First-principles data

Zr3CoIr2Al3 (space group P-62m) | r2SCAN meta-GGA | largest on-site spin moment (sphere-integrated): 0.58 μ_B
Ti₄Rh₇Ge₆ (space group Im-3m) | r2SCAN meta-GGA | NN Rh–Ge separation: 2.48 Å | NN Ti–Rh separation: 2.82 Å